First-principles data

* near-interface H_i at the Al₀.₂₅Ga₀.₇₅N(0001)/Al₂O₃ interface, a-Al₂O₃/Al₀.₂₅Ga₀.₇₅N(0001) (Ga face) interface 1, 4.8 Å into the a-Al₂O₃, 1 O bonded at q = +1, 1 Al bonded at q = -1: HISS (remark: one site in one model; shallow levels aren't counted) equilibrium trap charge state with the Fermi level at Ev of Al₀.₂₅Ga₀.₇₅N 1 e, thermodynamically stable charge state at EF = E_CBM in Al₀.₂₅Ga₀.₇₅N -1 e
* an N vacancy with added H near the interface of Si3N4 on the polar faces of Al0.25Ga0.75N, 1.4 Å into the Al0.25Ga0.75N from interface 1, the metal face, (0001), of Al0.25Ga0.75N against Si3N4: DFT-HSE06 (remark: one site in one model; shallow levels aren't counted; the passivant doesn't stay bonded at the defect; its depth differs with its charge) equilibrium trap charge state with the Fermi level at Ev of Al₀.₂₅Ga₀.₇₅N 4 e, thermodynamically stable charge state at EF = E_CBM in Al₀.₂₅Ga₀.₇₅N 0.00 e